First-principles data

When F on O's site in amorphous In-Ga-Zn oxide (In:Ga:Zn = 1:3:6) is calculated with DD-PBE0 (remark: a learned potential made the glass; not checked against measurements; some of its traps are shallow in r2SCAN, and may ionise in a larger cell), the standard deviation of the ε(+1/-1) transition level across defect sites is 0.17 eV. When an In atom (bonded to 5 O; to 6 O without the defect; 2.49 Å from the defect) at an O vacancy holding two H (charge 0; as two H on metals; the missing O was bonded to 1 In, 1 Ga and 1 Zn; nearest metals Ga at 1.9 Å, Zn at 2.3 Å, In at 2.5 Å, Ga at 2.8 Å and Ga at 3.1 Å) in amorphous-phase InGaZnO4 is calculated with LAK on r2SCAN geometries (remark: such values missed their lab check, which had only other elements; a learned potential made the glass; includes a lasting rearrangement of the glass), the indium-115 quadrupolar coupling C_Q is 252 MHz. When an isolated neutral As–W atom pair (lowest electronic state found, head-on collision, by centre-of-mass energy) is calculated with scalar-relativistic r2SCAN (remark: not checked against measurements), the apsis of the collision at 300 eV is 0.899 Å, the apsis of the collision at 1000 eV is 0.668 Å and the apsis of the collision at 3000 eV is 0.4942 Å. We ran harmonic transition-state theory on rev-vdW-DF2 on the reaction CH3OH* → CH2OH* + H* on Ni/Si-terminated NiSi(111) (remark: this method missed its lab check on barriers) and found that its log10(kf/s⁻¹) at 200 °C is -2.3, its log10(kf/s⁻¹) at 300 °C is 0.4, its log10(kf/s⁻¹) at 400 °C is 2.3, its log10 of the site-normalized backward rate constant in s⁻¹ at unit coverages, 300 °C is -3.2 and its log10 of the reactive sticking coefficient at 300 °C is -9.1. When polar orthorhombic (Pca21) HfO2 with Lu on 6.25% of the cation sites and Ta on 6.25% of the cation sites (stress-free, one quasi-random Hf28Lu2Ta2O64 cell) is calculated with r2SCAN+rVV10, the effective CN of Lu is 6.8, the mean bond length of lutetium atoms is 2.224 Å, the effective CN of Hf is 6.8, the mean bond length of hafnium atoms is 2.131 Å, the effective CN of Ta is 6.6 and the mean bond length of tantalum atoms is 2.046 Å. We ran r2SCAN+rVV10 on the reaction O-H* + Si(nPr)(OMe)3 → O-Si(OMe)3* + C3H8 (first ligand exchange) on OH-terminated α-cristobalite SiO2(101), 4.9 single SiOH/nm² (1.63 nm² cell) and found that its ZPE shift of the forward reaction barrier, from the adsorbed state is -0.11 eV, its ZPE contribution to the saddle-point energy relative to the separated reactants is -0.11 eV, its change in the pre-reaction adsorption energy on including ZPE is 0.00 eV and its ΔZPE of reaction (separated reactants → separated products) is 0.02 eV. When the reaction Ni(CH3CH(CH2)CH3)(tmeda)Cl* → Ni(CH3C(CH2)CH3)(tmeda)Cl* + H* on Al/Ni-terminated NiAl(110) (tmeda: tetramethylethylenediamine) is calculated with RPBE//rev-vdW-DF2 (remark: this method puts whole depositions too far uphill), the reaction energy E_rxn, non-interacting separate adsorbates is -0.11 eV. We ran r2SCAN+rVV10 on a 6-atom palladium nucleus on the clean AlN(10-10) surface (lowest heaped or upright form) and found that its shortest Pd-Pd internuclear distance in the cluster is 2.55 Å, its nearest-neighbor distance to a surface N atom is 2.13 Å, its Σq_Bader over the cluster atoms is -1.05 e, its net spin magnetisation of the cluster by Hirshfeld partitioning is 0.0 Bohr magnetons and its energy to detach the cluster from the support with its shape held frozen (positive if bound) is 10.66 eV.